When a tetragonal GdBi2O4I(001) slab (space group #123) (top layer half a layer of I, then Bi) is calculated with r²SCAN, the tensile surface stress averaged over directions is 0.7 N/m.
When the (103) surface of SrHfPt (space group P4/nmm) (ending in Sr over HfPt) is calculated with r²SCAN, the outer atoms move out from slab middle (Sr) is -0.12 Å.
When O interstitial migration in orthorhombic YF3 (q = -2) is calculated with r²SCAN, the migration barrier (within the (1 0 0) plane) is 0.98 eV and the upper bound on the migration barrier (in all three dimensions) is 1.31 eV.
We ran r²SCAN on a monoclinic Ag2Al2Se3S(110) slab (space group #5) (top layer S, then Al, from the bulk band edges) and found that its electron affinity is 4.2 eV.
When a substitutional N impurity at the Te site in monoclinic Cd2ZnTe3 (space group #9) (lattice site 4a (0.12 0.43 0.36), growth environment most favourable for its incorporation) is calculated with r2SCAN+rVV10 with HSE06 band edges, the formation energy with Fermi level in mid gap is 2.39 eV.
When monoclinic LiNb3O8 (space group #14) is calculated with r²SCAN, the energy above hull is 0.0 meV/atom, the cohesive energy is 6.50 eV/atom and the density is 4.99 g/cm³.
We ran PBE0 on a substitutional Ca impurity at the Hf site next to a substitutional Ca impurity at the Hf site in baddeleyite-type HfO2 (remark: the host may rearrange around Ca_Hf–Ca_Hf(-2); the host may rearrange around Ca_Hf(0)) and found that its binding energy (positive if they attract) (Ca_Hf(-2) + Ca_Hf(0) → Ca_Hf–Ca_Hf(-2)) is 0.92 eV.
We ran HSE on the H interstitial in monoclinic KCu4AsS4 (space group #4) and found that its transition level above valence band (+1/-1) is 1.03 eV and its transition level below conduction band (+1/-1) is 1.22 eV.
We ran r²SCAN on a random solid solution of VxTa1−xB2 (x = 0.75) (space group #191) and found that its mean nearest neighbour distances (V–B) is 2.32 Å and its mean nearest neighbour distances (Ta–B) is 2.36 Å.
We ran r2SCAN+U on a cubic Ni4TiGeO8(311) slab (space group #216) (top layer half a layer of Ni, then 4 O and Ge and, on the other side, top layer half a layer of Ni, then 4 O and Ti) and found that its mean surface energy is 1.79 J/m², its filled surface states above valence top is 1.01 eV, its empty surface states below conduction bottom is 0.83 eV and its mean tensile surface stress averaged over directions is 0.7 N/m.
We ran r2SCAN with HSE06 band edges on the H interstitial in monoclinic Li5ReO6 (space group #12) (remark: further charges may be stable) and found that its zero phonon line (hole capture at charge 0) is 2.58 eV, its relaxation energy (hole capture at charge 0) is 0.95 eV, its mean phonon energy (hole capture at charge 0) is 84 meV, its lower bound on the Huang Rhys factor (hole capture at charge 0) is 11.3, its classical barrier to nonradiative capture (hole capture at charge 0) is 0.69 eV and its emission peak if radiative (hole capture at charge 0) is 1.63 eV.
When a substitutional O impurity at the N site next to a substitutional O impurity at the N site in β-Si3N4 is calculated with PBE0, the transition level above valence band (+2/0) is 3.44 eV.